| Crystal | Space group | Case | Functional | Remark | Electron affinity [eV] |
|---|---|---|---|---|---|
| MgCdZnTe3 | Imm2 | (010) surface, 8.9 Å film | DFT (PBEsol) | - | 3.62 |
| HfMoO$_4$ | Cmmm | (100) surface, 6.7 Å thick | hybrid DFT (HSE06) | doubtful | 4.62 |
| KTlCl4 | I41/a | (001) surface, 11.3 Å film | TPSS | - | 4.85 |
| CaC$_4$O$_4$ | I4$_1$/amd | (110) surface, 4.9 Å thick | PBEsol+D3(BJ) | - | 2.94 |
| Na$_2$ThAg$_2$Se$_4$ | C2/m | (001) surface, 20.8 Å thick | hybrid DFT (HSE06) | - | 2.37 |
| C$_3$NH$_5$Br | - | two-dimensional crystal | sX-LDA | - | 2.67 |
| ScPS$_4$ | - | neutral vacant sulfur site (site 4 of 4) in a sheet, 36-atom supercell | BEEF-vdW | doubtful | 4.79 |
| Zn$_3$SeTe$_2$ | P6$_3$mc | (10-10) surface, 3.6 Å thick | DFT (LDA) | - | 3.42 |
| Ag$_2$TeS | Cmc2$_1$ | (100) surface, 6.7 Å thick | r2SCAN+rVV10 | - | 4.06 |
| ZrGe$_2$O$_6$ | P-31m | (10-11) surface, 12.4 Å thick | DFT (r2SCAN) | - | 3.63 |
| Ca$_2$Ti$_2$SnO$_8$ | C2/m | (110) surface, 10.5 Å thick | DFT (r2SCAN) | - | 2.90 |
| SrMg$_2$O$_3$ | Immm | (100) surface, 10.0 Å thick | HISS+SOC | - | 1.65 |
| In$_3$Al$_2$P$_3$As$_2$ | Imm2 | (100) surface, 4.1 Å thick | DFT (r2SCAN) | - | 3.51 |
| tetragonal CsAuBr3 perovskite | I4/mmm | (100) surface plane, slab thickness = 3.8 Å | HSE06@PBE | - | 4.83 |
| Rb$_2$SrSn$_2$Se$_4$ | C2/m | (010) surface, 6.3 Å thick | DFT (r2SCAN) | - | 2.60 |
| trigonal BiF$_3$ | - | (0001) surface, 3.6 Å thick | hybrid DFT (HSE06) | - | 4.13 |
| ZrTeS$_4$ | - | two-dimensional crystal | DFT (r2SCAN) | - | 4.78 |
| TeO$_3$ | C2/m | two-dimensional crystal, 3 monolayers | N12-SX | - | 6.13 |
| Cu$_2$SnS$_3$ | Imm2 | (010) surface, 5.7 Å thick | r2SCAN+SOC | - | 4.56 |
| In$_4$NP$_3$ | P3m1 | (11-20) surface, 6.0 Å thick | DFT (r2SCAN) | - | 4.32 |
| CdHgTe$_2$ | P3m1 | (11-20) surface, 11.5 Å thick | HLE17 | - | 5.12 |
| KNaCu$_2$Te$_2$ | P-3m1 | (11-20) surface, 11.0 Å thick | SCAN+rVV10 | - | 2.75 |
| Pb$_5$CdS$_6$ | P-3m1 | (10-10) surface, 7.1 Å thick | HISS+SOC | - | 4.18 |
| Sn$_2$PtS$_6$ | C2/m | two-dimensional crystal, 1-layer | rev-vdW-DF2 | - | 5.06 |